First-principles data

At the r2SCAN level, Cu substituting for Al at the coincidence interface of NiAl(110) with N-terminated wurtzite AlN(000-1) (substituting for Al 2.8 Å from the interface plane, one solute atom per 0.93 nm², matched at 8:11 surface cells, rotated by 12.4°, AlN strained by 3.7% and -2.7%) (remark: not checked against measurements; an idealized interface, with no sites tried inside the AlN) shows a bulk-to-segregation-site energy difference for the solute, substitutional in bulk NiAl as reference (negative = exothermic segregation) of 0.08 eV.

At the LAK on r2SCAN geometries level, an O atom (bonded to 2 In and 1 Ga at 1.85 to 2.14 Å) in amorphous In-Ga oxide (In:Ga = 3:1) (defect-free, quenched sample 5) (remark: such values missed their lab check; a learned potential made the glass) shows a ¹⁷O quadrupolar coupling constant C_Q of 5.30 MHz.